Computed values

compound	space group	system	theory	result
WC-type NbN	P-6m2	-0.8% biaxial strain in the (10-10) plane	WC	DOS within ~0.2 eV of E_F 0.119 states/eV per atom
Al3Co	Imm2	-	DFT (PBEsol)	DOS within ~0.2 eV of E_F 0.344 states/eV per atom; avg. Fermi velocity v_F 4.542 10⁵ m/s
Ba2OsCdC6	Fm-3m	-	DFT (PBE)	DOS within ~0.2 eV of E_F 0.594 states/eV per atom
Ni3AgCu2Sn2	Pmm2	under biaxial strain of +3.6% in the (001) plane	revPBE	DOS within ~0.2 eV of E_F 0.612 states/eV per atom
indium monotelluride (InTe)	F-43m	-	DFT (PBE)	DOS within ~0.2 eV of E_F 0.830 states/eV per atom; avg. Fermi velocity v_F 4.020 10⁵ m/s
Pt4PbBi2Sb	Pmm2	under biaxial strain of +3% in the (001) plane, other dimensions fixed	DFT (PBE)	DOS within ~0.2 eV of E_F 0.509 states/eV per atom; mean in-plane normal stress in the tension-positive convention 6.080 GPa
TaWN2	Imm2	-	DFT (PBEsol)	DOS within ~0.2 eV of E_F 0.339 states/eV per atom; avg. Fermi velocity v_F 5.607 10⁵ m/s
PtAl5	P4/mmm	cell parameters taken from NiAl5	DFT (PBEsol)	DOS within ~0.2 eV of E_F 0.376 states/eV per atom